DFT results

r²SCAN predicts that KMnCl3 (P4/mbm) has an E_form of -1.9 eV/atom. Experiment gives KMnCl3 (phase not stated) a formation enthalpy of -223.4 kcal/mol (298 K, solution calorimetry).